crystal  case  method  remark  ¹⁷O quadrupolar coupling constant C_Q [MHz]
amorphous InGaZnO4 of low density (5.53 g/cm³)  O atom (bonded to 3 In and 1 Zn; 3.24 Å from the defect) at interstitial H (charge -1; as a hydroxyl; nearest metals Zn at 2.4 Å, Zn at 2.5 Å, Zn at 2.7 Å, In at 3.2 Å and Ga at 3.3 Å)  LAK on r2SCAN geometries  such values missed their lab check; a learned potential made the glass; it may ionize in a larger cell; metals trap two of the electrons, and in HSE06 such forms are almost never as stable as charge +1; includes a lasting rearrangement of the glass  -2.44